otherwise H-covered Si(110), reaction Si3H8(g) → SiH(SiH3)2* + H* (dissociative adsorption) at two top atoms that face each other across a trough (bare Si and bare Si), 1.25 nm² cell / r²SCAN+rVV10 / d(Si-Si) of the new bond, product: 2.36 Å / product-state bond length of the newly formed H–Si bond: 1.49 Å
bare W(110) surface, surface W atom (bonded to H and 10 W, and to N of the adsorbate; 0.1 Å above the adsorbate-free surface's top heavy atom) beside the adsorbed product of the step N2H4 → NHNH2* + H* (N2H4 dissociates at a bond to H), coverage 0.88 per nm² / PBEsol ΔSCF on r²SCAN+rVV10 geometries (remark: its lab check passed, but had no case like this; the product may have lower forms) / W 4f7/2 core-level binding energy relative to EF (calibrated against one experimental peak): 31.36 eV / ΔEB(W 4f7/2) relative to the substrate line: -0.03 eV